First-principles data

| compound | case | method | remark | result |
|---|---|---|---|---|
| reaction [MoO(OH)₂(H₂O)₃]⁺ ⇌ [MoO(OH)₃(H₂O)] + H₂O + H⁺ in aqueous solution | - | r²SCAN-D4/SMD//B3LYP-D4 with no outer waters and a literature proton hydration energy | the same calculation in ωB97M-V/SMD missed its lab check; the method's mean absolute error on like measurements is 4.0 log units | pKa at 25 °C -2.3 |
| equilibrium [MoOF₅]⁻(aq) + H₂O ⇌ [MoOF₅(OH)]²⁻(aq) + H⁺(aq) | - | ωB97M-V/SMD//B3LYP-D4 with no outer waters and a literature proton hydration energy | this method missed its lab check; the method's mean absolute error on like measurements is 4.1 log units | pKa at 25 °C 11.8; standard Gibbs energy of reaction at 25 °C 67.6 kJ/mol |
| aqueous deprotonation step [MoOF₄(OH)]⁻ → [MoO₂F₄]²⁻ + H⁺ | - | r²SCAN-D4/SMD//B3LYP-D4 with no outer waters and a literature proton hydration energy | the same calculation in ωB97M-V/SMD missed its lab check; the method's mean absolute error on like measurements is 4.0 log units | pKa at 25 °C 0.6 |
| the aqueous equilibrium [CoF4(H2O)2]⁻ ⇌ [CoF4(OH)(H2O)]²⁻ + H⁺ | - | ωB97M-V/SMD//B3LYP-D4 with 12 explicit outer waters plus a DLPNO-CCSD(T) correction found without them | the same calculation in ωB97M-V/SMD missed its lab check; the method's mean absolute error on like measurements is 1.9 log units | pKa at 25 °C 8.0 |
| aqueous deprotonation step [TeOF(OH)₄]⁻ → [TeO₂F(OH)₃]²⁻ + H⁺ | - | LC-ωPBE-D3(BJ)/SMD//B3LYP-D4 with no outer waters and a literature proton hydration energy | the same calculation in ωB97M-V/SMD missed its lab check; the method's mean absolute error on like measurements is 4.1 log units | pKa at 25 °C 16.0 |
| [Zn(OH)₂(H₂O)₃] = [Zn(OH)₃(H₂O)]⁻ + H₂O + H⁺ in water | - | r²SCAN-D4/SMD//B3LYP-D4 with 12 explicit outer waters | the same calculation in ωB97M-V/SMD missed its lab check; the method's mean absolute error on like measurements is 2.6 log units | pKa at 25 °C 7.9 |
| [In(C₃H₃O₄)(H₂O)₅]²⁺ = [In(C₃H₂O₄)(H₂O)₄]⁺ + H₂O + H⁺ (aqueous) | ligand, in any protonation state: malonate | r²SCAN-D4/SMD//B3LYP-D4 with 12 explicit outer waters | the same calculation in ωB97M-V/SMD missed its lab check; the method's mean absolute error on like measurements is 2.6 log units | pKa at 25 °C -0.7 |
| reaction [Cu(C₂H₃O₂)(H₂O)₅]⁺ ⇌ [Cu(C₂H₃O₂)(OH)(H₂O)₃] + H₂O + H⁺ in aqueous solution | ligand, in any protonation state: acetate | r²SCAN-D4/SMD//B3LYP-D4 with 12 explicit outer waters | the same calculation in ωB97M-V/SMD missed its lab check; the method's mean absolute error on like measurements is 2.6 log units | pKa at 25 °C 4.5 |